Calculated properties

rev-vdW-DF2 predicts that Sn adsorbed on free-standing single-layer 2H-WSe$_{2}$ (remark: not checked against measurements) has a formation energy when neutral (from α-Sn) of 2.31 eV.
r²SCAN gives Mg/Mo co-substituted wurtzite GaN with cation-site fractions of 6.25% Mg and 2.08% Mo (zero stress, one Ga$_{44}$Mg$_{3}$MoN$_{48}$ special quasirandom structure (SQS)) (remark: not checked against measurements) a static permittivity perpendicular to c (at fixed strain) of 10.20 and a static permittivity along c (at fixed strain) of 11.63.